DFT results

Ge4H, 2D sheet, Br substitution at the outermost H sites by rSCAN => electron affinity χ 5.23 eV
indium antimonide, neutral In on the Sb site, 32-atom cell, Sb-rich growth conditions by PBEsol (remark: doubtful: it includes the strain energy of another functional's geometry) => formation energy E_f 1.28 eV